Na3Pa2NbN6 (space group C2/m) by r2SCAN meta-GGA => nearest-neighbour Nb–N distance 2.15 Å, nearest-neighbour Pa–N distance 2.29 Å, nearest-neighbour Na–N distance 2.55 Å
CuInTiS$_3$ (space group #11) by r2SCAN meta-GGA => electron effective mass 1.10 m₀
Rb$_4$CaF$_6$ (space group #167) by r2SCAN meta-GGA => Rb 4p PDOS per atom integrated over occupied states 6.0, centroid of the occupied Rb 4p PDOS (E$_{VBM}$ = 0) -7.16 eV, F 2p PDOS per atom integrated over occupied states 5.8, centroid of the occupied F 2p PDOS (E$_{VBM}$ = 0) -0.45 eV
Rb$_2$KPbBr$_6$ (space group #14) by r²SCAN+rVV10 => magnitude of the spin contribution to the lead magnetic moment in the presence of SOC 0.17 μ_B
Sc$_4$TiPt$_5$ (space group #123) by r2SCAN meta-GGA => C$_{abs}$/V of a small sphere in water (400–700 nm) 29 μm²/μm³, C$_{abs}$/V of a small sphere in water (700–1350 nm) 4.9 μm²/μm³
Pd$_3$Zn$_2$Al$_2$ (space group #166) by r2SCAN meta-GGA => plasma frequency ω$_p$ 6.39 eV, rms Fermi velocity ⟨v_F²⟩^(1/2) 10.2 ×10⁵ m/s, ρ$_{0λ}$ product 12.7 ×10⁻¹⁶ Ω m², minimum plasma frequency 5.62 eV, largest principal plasma frequency 6.75 eV, product of resistivity and electron mean free path along the most favourable axis 11.3 ×10⁻¹⁶ Ω m²
Ca2ScPt7Ge3 (space group I-4m2) by r2SCAN meta-GGA => optical reflectivity R at 450 nm 52 %, optical reflectivity R at 550 nm 58 %, optical reflectivity R at 633 nm 58 %, optical reflectivity R at 650 nm 58 %
Pt5GaSn (space group P4/mmm) by r2SCAN meta-GGA => Im ε$_{inter}$ at ħω = 0.5 eV 40, Im ε$_{inter}$ at ħω = 0.75 eV 23, Im ε$_{inter}$ at ħω = 1 eV 39, Im ε$_{inter}$ at ħω = 1.25 eV 48, Im ε$_{inter}$ at ħω = 1.5 eV 48, Im ε$_{inter}$ at ħω = 2 eV 27